| Formula | Symmetry | System | Method | Work function [eV] |
|---|---|---|---|---|
| In4Mg3 | R-3 | (3-2-12) face | r²SCAN+rVV10 | 3.9 |
| Zr4N5 | Cmcm | (100) face | DFT-r2SCAN | 2.9 |
| W2Mo2C3O2 | R-3m | (11-23) surface | DFT-r2SCAN | 4.7 |
| SnTiOs2 | Fm-3m | (110) face | r²SCAN+rVV10 | 4.6 |